Simulation summary

YWN3 [P2_1/m, no. 11]
functional: HSE06 hybrid DFT
theoretical maximum bandgap in the neighbourhood of the Fermi energy: 2.506 eV
theoretical occupied-unoccupied gap: 2.506 eV